With rev-vdW-DF2 on r2SCAN+rVV10 geometries, we obtain for the reaction Si-H + H2 → Si-H + H2 of one molecule with one Si-H bond in amorphous silicon nitride with excess silicon and 13 at.% incorporated H (SiN:H, simulated as Si₅₂N₅₆H₁₆) (at one 1.48 Å bond picked as typical, with the attacked Si bonded to 1 H and 3 N, and the leaving H to 1 Si) (remark: not checked against measurements; the glass is a bond-switching model) a ΔE(free molecule + empty glass → pre-reaction complex) of -0.09 eV.

With rev-vdW-DF2 on r2SCAN+rVV10 geometries, we obtain for the reaction P=O + HCl → P(Cl)-OH of one molecule with one P=O bond in Si₂₈B₆P₄O₇₅ model of BPSG with three B and two P for every 14 Si (at one 1.45 Å bond picked as typical, with the attacked P bonded to O at 1.45, O at 1.57, O at 1.57 and O at 1.58 Å, and the double bond's O to 1 P) (remark: not checked against measurements; the glass is a bond-switching model) a ΔE(free molecule + empty glass → pre-reaction complex) of -0.50 eV.

With r2SCAN+rVV10, we obtain for the reaction Si-O + CH3OH → Si-OCH3 + H-O of one molecule with one Si-O bond in HfSiO₄ in non-crystalline form (at one 1.6 Å bond picked for a low transition state, with the attacked Si bonded to 4 O, and the leaving O to 1 Si and 1 Hf at an angle of 151° to the bond) (remark: not checked against measurements; a learned potential made the glass; other bonds change too; the search is unsure in glasses with a metal) a ΔE(free molecule + empty glass → pre-reaction complex) of -1.12 eV.

Calculations on the reaction Si-H + H2 → Si-H + H2 of one molecule with one Si-H bond in hydrogenated amorphous silicon carbon nitride (SiCN:H) with 21 at.% H (model composition Si₄₆N₃₂C₂₆H₂₈) (at one 1.49 Å bond picked as typical, with the attacked Si bonded to 1 H, 1 N and 2 C, and the leaving H to 1 Si) with PBE0-D3(BJ) on r2SCAN+rVV10 geometries (remark: not checked against measurements; the glass is a bond-switching model; this glass's gap and easiest reactions may be those of defects) yield a ΔE(free molecule + empty glass → pre-reaction complex) of 0.06 eV.

Calculations on the reaction Si-H + CH3OH → Si-OCH3 + H2 of one molecule with one Si-H bond in hydrogenated amorphous Si network (H₁₂Si₁₀₈) in which 10% of the atoms are H (at one 1.5 Å bond picked as typical, with the attacked Si bonded to H at 1.50, Si at 2.38, Si at 2.39 and Si at 2.41 Å, and the leaving H to 1 Si) with r2SCAN on r2SCAN+rVV10 geometries (remark: not checked against measurements; a learned potential made the glass; some cells of the glass have a lower form) yield a ΔE(free molecule + empty glass → pre-reaction complex) of 0.19 eV.

Calculations on the reaction P=O + HCl → P(Cl)-OH of one molecule with one P=O bond in PSG with a 1:8 P:Si atomic ratio (modeled as Si₃₂P₄O₇₄) (at one 1.45 Å bond picked as typical, with the attacked P bonded to O at 1.45, O at 1.57, O at 1.57 and O at 1.58 Å, and the double bond's O to 1 P) with r2SCAN on r2SCAN+rVV10 geometries (remark: not checked against measurements; the glass is a bond-switching model) yield a ΔE(free molecule + empty glass → pre-reaction complex) of 0.02 eV.

With PBE0-D3(BJ) on r2SCAN+rVV10 geometries, we obtain for the reaction C=C + HBr → C(Br)-CH of one molecule with one C=C bond in hydrogenated a-C containing 36 atom % H (C₉₆H₅₄ supercell) (at one 1.35 Å bond picked for a low transition state, with the attacked C bonded to 1 H and 2 C, and the double bond's other C to 1 H and 2 C at angles of 118° and 125° to the bond) (remark: not checked against measurements; the glass is a bond-switching model; the molecule is no longer intact at the start) a ΔE(free molecule + empty glass → pre-reaction complex) of -0.55 eV.

Calculations on the reaction B-N + CH3OH → B-OCH3 + H-N of one molecule with one B-N bond in amorphous SiBCN with 8% H (modelled as Si28B24N54C8H10) (at one 1.51 Å bond picked as typical, with the attacked B bonded to 2 N and 1 C, and the leaving N to 1 B and 2 Si at angles of 124° and 140° to the bond) with r2SCAN+rVV10 (remark: not checked against measurements; the glass is a bond-switching model; this glass's gap and easiest reactions may be those of defects) yield a ΔE(free molecule + empty glass → pre-reaction complex) of -0.68 eV.

Calculations on the reaction Ge-Ge + CH3OH → Ge-OCH3 + H-Ge of one molecule with one Ge-Ge bond in amorphous GeSe (at one 2.52 Å bond picked for a low transition state and for a low product, with the attacked Ge bonded to 3 Se and 1 Ge, and the leaving Ge to 2 Se and 2 Ge at angles of 96°, 102° and 140° to the bond) with r2SCAN+rVV10 (remark: not checked against measurements; a learned potential made the glass) yield a ΔE(free molecule + empty glass → pre-reaction complex) of -0.04 eV.

With r2SCAN+rVV10, we obtain for the reaction Mg-O + NH3 → Mg-NH2 + H-O of one molecule with one Mg-O bond in MgSiO₃ in non-crystalline form (at one 1.91 Å bond picked for a low transition state, with the attacked Mg bonded to 5 O, and the leaving O to 1 Si and 2 Mg at angles of 88° and 170° to the bond) (remark: not checked against measurements; a learned potential made the glass; other bonds change too; the search is unsure in glasses with a metal) a ΔE(free molecule + empty glass → pre-reaction complex) of -1.22 eV.

With PBE0-D3(BJ) on r2SCAN+rVV10 geometries, we obtain for the reaction As-Se + HF → As-F + H-Se of one molecule with one As-Se bond in As₂Se₃ in non-crystalline form (at one 2.43 Å bond picked for a low product, with the attacked As bonded to 3 Se, and the leaving Se to 2 As at an angle of 88° to the bond) (remark: not checked against measurements; a learned potential made the glass) a ΔE(free molecule + empty glass → pre-reaction complex) of -0.36 eV.

Calculations on the reaction Ge-Se + HBr → Ge-Br + H-Se of one molecule with one Ge-Se bond in amorphous GeSe2 (at one 2.65 Å bond picked as typical, with the attacked Ge bonded to 3 Se, and the leaving Se to 3 Ge at angles of 97° and 105° to the bond) with rev-vdW-DF2 on r2SCAN+rVV10 geometries (remark: not checked against measurements; a learned potential made the glass) yield a ΔE(free molecule + empty glass → pre-reaction complex) of -0.02 eV.

Calculations on the reaction Si-O + HCl → Si-Cl + H-O of one molecule with one Si-O bond in Hf₂Si₂O₅N₂ in non-crystalline form (at one 1.67 Å bond picked as typical, with the attacked Si bonded to 2 O and 2 N, and the leaving O to 2 Si at an angle of 129° to the bond) with rev-vdW-DF2 on r2SCAN+rVV10 geometries (remark: not checked against measurements; a learned potential made the glass; other bonds change too; the search is unsure in glasses with a metal) yield a ΔE(free molecule + empty glass → pre-reaction complex) of 1.54 eV.